1. ordered Ga₀.₂₅Al₀.₇₅N [Pm, #6], Pm order with 42% unlike pairs: LDA (remark: doubtful: it includes the strain energy of another functional's geometry) energy relative to the Pm ordering with 38% unlike pairs 0.200 meV per atom
2. MgZn3O4 [Cm], Cm order: LDA energy relative to the Pm ordering with 38% unlike pairs -0.730 meV per atom
3. Ga3AlN4 [Cm]: SevenNet-0 (machine-learned potential) energy relative to the Pm ordering with 38% unlike pairs 0.566 meV per atom